First-principles data

- (110)-oriented half-Heusler CuCdSb surface: r2SCAN E$_{vac}$ − E$_F$ 4.46 eV
- (11$\bar{2}$0)-oriented Ba$_3$MoN$_3$ surface [R$\bar{3}$]: r2SCAN E$_{vac}$ − E$_F$ 2.35 eV
- (210)-oriented BaAl$_{11}$ surface [I4$_1$/amd]: r2SCAN E$_{vac}$ − E$_F$ 3.88 eV
- (001)-oriented Tc$_4$Al$_3$ surface [I4/mmm]: r2SCAN E$_{vac}$ − E$_F$ 2.78 eV
- Ta4NiAl [P4/mcc], (201) surface, no spin: r2SCAN E$_{vac}$ − E$_F$ 4.12 eV
- (10$\bar{1}$2)-oriented Sc$_2$MgN surface [P6$_3$/mmc]: LDA E$_{vac}$ − E$_F$ 3.28 eV
- (111)-oriented ScZr$_3$N surface [Pm$\bar{3}$m]: r2SCAN E$_{vac}$ − E$_F$ 4.10 eV
- (100)-oriented Er$_2$Os surface [Pnma]: r2SCAN E$_{vac}$ − E$_F$ 2.97 eV
- (061)-oriented YFeSi$_2$ surface [Cmcm]: r2SCAN E$_{vac}$ − E$_F$ 3.95 eV
- (111)-oriented Ti$_2$Zn$_2$Al surface [Cmmm]: r2SCAN E$_{vac}$ − E$_F$ 4.22 eV
- (100)-oriented HfSeI surface [P4$_2$/mmc]: r2SCAN+rVV10 E$_{vac}$ − E$_F$ 5.34 eV
- (001)-oriented ErIrP surface [Pnma]: r2SCAN E$_{vac}$ − E$_F$ 3.87 eV